Relaxed structures from a DFT study of HfH(NH2)CpCl adsorbed on Hf/N-terminated HfN(100)

They can include metastable forms and reference structures, such as a clean host or a free molecule. Learned potentials proposed many of the starting structures, and made any amorphous part.

A slab (C5ClH8Hf41N41), relaxed in rev-vdW-DF2 with the first 40 atoms held:
96
Lattice="10.1277 0 0 0 10.1277 0 0 0 25" pbc="T T F"
N 0.01 0 6
Hf 5.074 0 6
N 3.048 1.013 6
Hf 8.112 1.013 6
Hf 1.023 2.026 6
N 6.087 2.026 6
Hf 4.061 3.038 6
N 9.125 3.038 6
N 2.035 4.051 6
Hf 7.099 4.051 6
Hf 0.01 5.064 6
N 5.074 5.064 6
Hf 3.048 6.077 6
N 8.112 6.077 6
N 1.023 7.089 6
Hf 6.087 7.089 6
N 4.061 8.102 6
Hf 9.125 8.102 6
Hf 2.035 9.115 6
N 7.099 9.115 6
Hf 0.01 0 8.265
N 5.074 0 8.265
Hf 3.048 1.013 8.265
N 8.112 1.013 8.265
N 1.023 2.026 8.265
Hf 6.087 2.026 8.265
N 4.061 3.038 8.265
Hf 9.125 3.038 8.265
Hf 2.035 4.051 8.265
N 7.099 4.051 8.265
N 0.01 5.064 8.265
Hf 5.074 5.064 8.265
N 3.048 6.077 8.265
Hf 8.112 6.077 8.265
Hf 1.023 7.089 8.265
N 6.087 7.089 8.265
Hf 4.061 8.102 8.265
N 9.125 8.102 8.265
N 2.035 9.115 8.265
Hf 7.099 9.115 8.265
Hf 8.084 0.999 10.52
Hf 1.035 2.008 10.518
Hf 4.063 3 10.521
Hf 7.093 4.036 10.508
Hf 0.011 5.057 10.521
Hf 3.054 6.082 10.52
Hf 6.082 7.116 10.532
Hf 9.108 8.105 10.52
Hf 2.063 9.121 10.533
N 7.096 9.117 10.55
N 3.046 1.007 10.558
N 6.086 2.026 10.569
N 9.123 3.022 10.556
N 2.043 4.048 10.56
N 5.073 5.052 10.559
N 8.106 6.073 10.558
N 1.02 7.09 10.555
N 4.065 8.108 10.574
N 0.006 10.123 10.562
Hf 5.072 10.126 10.629
Hf 9.132 3.04 12.695
Hf 2.023 4.047 12.699
Hf 5.079 5.05 12.69
Hf 8.119 6.059 12.699
Hf 1.002 7.076 12.698
Hf 0.004 10.117 12.701
N 8.132 1.015 12.782
N 1.003 2.025 12.82
Hf 6.109 2.04 12.834
N 4.053 3.045 12.798
N 7.107 4.056 12.794
N 3.039 6.045 12.826
N 6.096 7.037 12.813
Hf 4.04 8.056 12.811
N 9.137 8.086 12.841
N 1.994 9.094 12.827
Hf 7.135 9.085 12.814
N 5.084 0.015 12.859
Hf 3.012 1.008 12.861
N 0.007 5.053 12.852
H 6.943 9.419 14.768
N 3.255 1.128 15.079
H 3.619 6.917 15.065
Hf 5.025 9.861 15.082
Cl 6.205 2.029 15.42
H 3.489 2.079 15.384
H 2.46 0.823 15.644
H 6.257 7.051 15.703
C 4.102 7.671 15.698
C 5.464 7.656 16.134
C 3.413 8.617 16.521
H 2.352 8.846 16.453
C 5.613 8.606 17.176
C 4.342 9.195 17.422
H 6.541 8.851 17.686
H 4.127 9.969 18.155

A slab (C5ClH8Hf41N41), relaxed in rev-vdW-DF2 with the first 40 atoms held:
96
Lattice="10.1277 0 0 0 10.1277 0 0 0 25" pbc="T T F"
N 0.01 0 6
Hf 5.074 0 6
N 3.048 1.013 6
Hf 8.112 1.013 6
Hf 1.023 2.026 6
N 6.087 2.026 6
Hf 4.061 3.038 6
N 9.125 3.038 6
N 2.035 4.051 6
Hf 7.099 4.051 6
Hf 0.01 5.064 6
N 5.074 5.064 6
Hf 3.048 6.077 6
N 8.112 6.077 6
N 1.023 7.089 6
Hf 6.087 7.089 6
N 4.061 8.102 6
Hf 9.125 8.102 6
Hf 2.035 9.115 6
N 7.099 9.115 6
Hf 0.01 0 8.265
N 5.074 0 8.265
Hf 3.048 1.013 8.265
N 8.112 1.013 8.265
N 1.023 2.026 8.265
Hf 6.087 2.026 8.265
N 4.061 3.038 8.265
Hf 9.125 3.038 8.265
Hf 2.035 4.051 8.265
N 7.099 4.051 8.265
N 0.01 5.064 8.265
Hf 5.074 5.064 8.265
N 3.048 6.077 8.265
Hf 8.112 6.077 8.265
Hf 1.023 7.089 8.265
N 6.087 7.089 8.265
Hf 4.061 8.102 8.265
N 9.125 8.102 8.265
N 2.035 9.115 8.265
Hf 7.099 9.115 8.265
Hf 5.081 0.001 10.521
Hf 8.13 1.025 10.518
Hf 1.017 2.053 10.534
Hf 4.055 3.043 10.52
Hf 7.137 4.053 10.521
Hf 3.022 6.073 10.531
Hf 6.101 7.083 10.508
Hf 9.139 8.074 10.52
Hf 2.032 9.098 10.52
N 3.048 1.01 10.555
N 6.089 2.033 10.56
N 9.13 3.036 10.557
N 2.029 4.056 10.574
Hf 0.011 5.062 10.629
N 5.085 5.063 10.558
N 8.111 6.076 10.569
N 1.021 7.086 10.551
N 4.065 8.096 10.558
N 7.116 9.113 10.557
N 0.014 10.124 10.562
Hf 3.062 0.993 12.7
Hf 6.091 2.013 12.698
Hf 5.088 5.069 12.69
Hf 4.079 8.108 12.7
Hf 7.098 9.122 12.695
Hf 0.021 10.121 12.701
N 8.113 0.992 12.82
N 1.043 1.984 12.828
N 4.091 3.029 12.827
Hf 2.083 4.033 12.81
N 7.093 4.043 12.797
N 3.101 6.087 12.813
Hf 8.098 6.098 12.834
Hf 1.053 7.123 12.815
N 6.081 7.097 12.794
N 9.123 8.121 12.782
N 2.051 9.127 12.841
Hf 9.129 3 12.859
N 10.122 5.072 12.859
N 5.084 10.125 12.851
H 0.728 6.921 14.771
N 8.997 3.242 15.077
H 3.288 3.772 15.05
Hf 0.269 5.005 15.083
H 8.043 3.476 15.373
Cl 8.111 6.199 15.419
H 9.298 2.449 15.646
C 2.493 4.164 15.695
H 2.993 6.343 15.873
C 2.42 5.49 16.226
H 1.395 2.302 16.281
C 1.567 3.366 16.438
C 1.437 5.51 17.248
C 0.915 4.195 17.384
H 1.129 6.383 17.82
H 0.133 3.886 18.074

A slab (C5ClH8Hf41N41), relaxed in rev-vdW-DF2 with the first 40 atoms held:
96
Lattice="10.1277 0 0 0 10.1277 0 0 0 25" pbc="T T F"
N 0.01 0 6
Hf 5.074 0 6
N 3.048 1.013 6
Hf 8.112 1.013 6
Hf 1.023 2.026 6
N 6.087 2.026 6
Hf 4.061 3.038 6
N 9.125 3.038 6
N 2.035 4.051 6
Hf 7.099 4.051 6
Hf 0.01 5.064 6
N 5.074 5.064 6
Hf 3.048 6.077 6
N 8.112 6.077 6
N 1.023 7.089 6
Hf 6.087 7.089 6
N 4.061 8.102 6
Hf 9.125 8.102 6
Hf 2.035 9.115 6
N 7.099 9.115 6
Hf 0.01 0 8.265
N 5.074 0 8.265
Hf 3.048 1.013 8.265
N 8.112 1.013 8.265
N 1.023 2.026 8.265
Hf 6.087 2.026 8.265
N 4.061 3.038 8.265
Hf 9.125 3.038 8.265
Hf 2.035 4.051 8.265
N 7.099 4.051 8.265
N 0.01 5.064 8.265
Hf 5.074 5.064 8.265
N 3.048 6.077 8.265
Hf 8.112 6.077 8.265
Hf 1.023 7.089 8.265
N 6.087 7.089 8.265
Hf 4.061 8.102 8.265
N 9.125 8.102 8.265
N 2.035 9.115 8.265
Hf 7.099 9.115 8.265
Hf 8.114 0.989 10.527
Hf 1.007 2.015 10.515
Hf 4.055 3.04 10.521
Hf 7.102 4.067 10.518
Hf -0.001 5.098 10.523
Hf 3.03 6.086 10.511
N 8.113 6.08 10.549
Hf 6.112 7.092 10.529
Hf 2 9.104 10.518
Hf 5.08 10.122 10.524
N 0.003 0.003 10.566
N 3.045 1.004 10.563
N 6.085 2.029 10.556
N 9.122 3.043 10.564
N 2.018 4.053 10.557
N 5.07 5.07 10.557
N 1.027 7.088 10.558
N 4.05 8.103 10.556
Hf 9.127 8.104 10.64
N 7.106 9.111 10.574
Hf 3.041 1.02 12.701
Hf 6.072 2.047 12.7
Hf 9.115 3.04 12.701
Hf 2.042 4.041 12.694
Hf 5.056 5.058 12.698
Hf 4.051 8.096 12.688
Hf 0.008 0.043 12.829
N 5.042 0.01 12.83
N 8.089 1.055 12.814
N 1.026 2.053 12.797
N 7.086 4.042 12.839
N 0.018 5.046 12.795
Hf 8.083 6.043 12.809
N 3.052 6.071 12.812
N 6.036 7.083 12.808
N 2.045 9.117 12.787
Hf 7.052 9.14 12.806
N 4.051 3.04 12.852
Hf 1.032 7.079 12.875
N 9.14 8.093 12.863
H 8.449 6.223 14.771
H 5.914 9.481 15.028
N 0.794 7.085 15.128
Hf 8.916 8.101 15.062
Cl 0.368 0.046 15.382
H 0.762 6.136 15.512
H 1.509 7.601 15.648
H 6.075 6.847 15.66
C 6.662 9.009 15.678
C 6.671 7.645 16.094
H 7.834 0.641 16.414
C 7.6 9.71 16.49
C 7.627 7.505 17.135
C 8.197 8.784 17.384
H 7.876 6.579 17.648
H 8.967 9.014 18.117

A slab (C5ClH8Hf41N41), relaxed in rev-vdW-DF2 with the first 40 atoms held:
96
Lattice="10.1277 0 0 0 10.1277 0 0 0 25" pbc="T T F"
N 0.01 0 6
Hf 5.074 0 6
N 3.048 1.013 6
Hf 8.112 1.013 6
Hf 1.023 2.026 6
N 6.087 2.026 6
Hf 4.061 3.038 6
N 9.125 3.038 6
N 2.035 4.051 6
Hf 7.099 4.051 6
Hf 0.01 5.064 6
N 5.074 5.064 6
Hf 3.048 6.077 6
N 8.112 6.077 6
N 1.023 7.089 6
Hf 6.087 7.089 6
N 4.061 8.102 6
Hf 9.125 8.102 6
Hf 2.035 9.115 6
N 7.099 9.115 6
Hf 0.01 0 8.265
N 5.074 0 8.265
Hf 3.048 1.013 8.265
N 8.112 1.013 8.265
N 1.023 2.026 8.265
Hf 6.087 2.026 8.265
N 4.061 3.038 8.265
Hf 9.125 3.038 8.265
Hf 2.035 4.051 8.265
N 7.099 4.051 8.265
N 0.01 5.064 8.265
Hf 5.074 5.064 8.265
N 3.048 6.077 8.265
Hf 8.112 6.077 8.265
Hf 1.023 7.089 8.265
N 6.087 7.089 8.265
Hf 4.061 8.102 8.265
N 9.125 8.102 8.265
N 2.035 9.115 8.265
Hf 7.099 9.115 8.265
Hf 5.08 0.015 10.508
Hf 8.111 1.051 10.521
Hf 1.011 2.043 10.518
Hf 4.09 3.052 10.52
N 5.077 5.062 10.55
Hf 10.111 5.058 10.533
Hf 3.065 6.073 10.52
Hf 6.091 7.063 10.532
Hf 9.12 8.097 10.52
Hf 2.035 9.122 10.521
N 0.002 0.003 10.56
N 3.05 1.029 10.556
N 6.087 2.025 10.569
N 9.128 3.044 10.558
N 2.039 4.056 10.562
Hf 7.101 4.053 10.629
N 8.108 6.071 10.574
N 1.026 7.089 10.555
N 4.067 8.106 10.558
N 7.1 9.127 10.559
Hf 0.023 0.004 12.699
Hf 3.041 1.011 12.695
Hf 2.041 4.062 12.701
Hf 1.043 7.103 12.699
Hf 4.054 8.12 12.699
Hf 7.094 9.129 12.69
N 8.12 1.006 12.798
N 1.042 2.027 12.82
Hf 6.065 2.011 12.834
N 4.042 3.036 12.782
N 0.051 5.085 12.827
Hf 5.039 5.094 12.814
N 3.037 6.093 12.841
Hf 8.133 6.124 12.811
N 6.077 7.142 12.813
N 9.134 8.133 12.826
N 5.066 10.123 12.794
Hf 9.162 3.043 12.861
N 7.09 4.036 12.86
N 2.038 9.125 12.852
H 5.232 4.762 14.769
N 8.918 2.921 15.079
Hf 7.15 4.316 15.083
H 8.525 7.274 15.062
Cl 5.967 2.022 15.419
H 8.684 1.969 15.382
H 9.714 3.225 15.645
C 8.057 6.513 15.697
H 5.897 7.112 15.731
C 6.701 6.512 16.15
H 9.829 5.352 16.424
C 8.766 5.571 16.507
C 6.575 5.556 17.189
C 7.854 4.979 17.416
H 5.656 5.3 17.711
H 8.086 4.204 18.143

A slab (C5ClH8Hf41N41), relaxed in rev-vdW-DF2 with the first 40 atoms held:
96
Lattice="10.1277 0 0 0 10.1277 0 0 0 25" pbc="T T F"
N 0.01 0 6
Hf 5.074 0 6
N 3.048 1.013 6
Hf 8.112 1.013 6
Hf 1.023 2.026 6
N 6.087 2.026 6
Hf 4.061 3.038 6
N 9.125 3.038 6
N 2.035 4.051 6
Hf 7.099 4.051 6
Hf 0.01 5.064 6
N 5.074 5.064 6
Hf 3.048 6.077 6
N 8.112 6.077 6
N 1.023 7.089 6
Hf 6.087 7.089 6
N 4.061 8.102 6
Hf 9.125 8.102 6
Hf 2.035 9.115 6
N 7.099 9.115 6
Hf 0.01 0 8.265
N 5.074 0 8.265
Hf 3.048 1.013 8.265
N 8.112 1.013 8.265
N 1.023 2.026 8.265
Hf 6.087 2.026 8.265
N 4.061 3.038 8.265
Hf 9.125 3.038 8.265
Hf 2.035 4.051 8.265
N 7.099 4.051 8.265
N 0.01 5.064 8.265
Hf 5.074 5.064 8.265
N 3.048 6.077 8.265
Hf 8.112 6.077 8.265
Hf 1.023 7.089 8.265
N 6.087 7.089 8.265
Hf 4.061 8.102 8.265
N 9.125 8.102 8.265
N 2.035 9.115 8.265
Hf 7.099 9.115 8.265
Hf 8.117 0.975 10.518
Hf 1.02 2.006 10.509
Hf 4.072 3.039 10.52
Hf 7.11 4.059 10.522
Hf 0.001 5.09 10.529
Hf 3.042 6.083 10.523
N 8.118 6.077 10.549
Hf 6.121 7.096 10.524
Hf 2.013 9.106 10.527
Hf 5.092 10.12 10.514
N 3.051 1.007 10.56
N 6.104 2.018 10.555
N 9.128 3.032 10.562
N 2.034 4.043 10.554
N 5.075 5.075 10.561
N 1.016 7.095 10.574
N 4.071 8.1 10.561
Hf 9.126 8.105 10.64
N 7.094 9.113 10.558
N 0.009 10.126 10.567
Hf 3.065 1.017 12.698
Hf 6.082 2.038 12.695
Hf 9.132 3.027 12.695
Hf 2.049 4.033 12.693
Hf 5.075 5.05 12.706
Hf 4.069 8.106 12.694
Hf 0.05 0.023 12.828
N 5.069 0.003 12.813
N 8.106 1.024 12.786
N 1.04 2.045 12.793
N 7.101 4.031 12.842
N 0.035 5.019 12.806
Hf 8.098 6.034 12.81
N 3.076 6.064 12.831
Hf 1.067 7.065 12.806
N 6.07 7.084 12.798
N 2.084 9.124 12.815
N 4.067 3.033 12.852
N 9.108 8.111 12.863
Hf 7.088 9.122 12.875
H 8.03 6.432 14.772
H 2.022 6.356 15.039
Hf 9.248 7.935 15.063
N 7.229 8.925 15.127
Cl 9.953 0.317 15.38
H 6.49 8.325 15.507
H 9.949 4.905 15.681
C 1.195 6.675 15.687
H 7.209 9.805 15.651
C 0.098 5.866 16.106
H 1.897 8.674 16.412
C 1.192 7.851 16.492
C 9.539 6.553 17.142
C 0.092 7.777 17.386
H 8.648 6.199 17.655
H 9.94 8.535 18.114
